Simulation summary

HSE06 gives Zn2HfSnO6 (space group P21/c) (remark: doubtful: it includes the strain energy of another functional's geometry) an energy of mixing from ZnHfO3 and ZnSnO3 in the Pnma structure of -0.707 meV/atom.